At the PET-OMAD-S (machine-learned potential) level, Hf3P2S3 [P-62m] shows a volume per atom of 18.7 Å3/atom. According to SevenNet-0 (machine-learned potential), Co1 Nd2 O4 [I4/mmm] has a volume per atom of 13.4 Å3/atom. According to PBE+D3(BJ), Cl8 Sc1 Ta1 [P2] has a volume per atom of 26.4 Å3/atom. At the MACE-MPA-0 (machine-learned potential) level, YLaAl2O6 [R3] shows a volume per atom of 12.0 Å3/atom.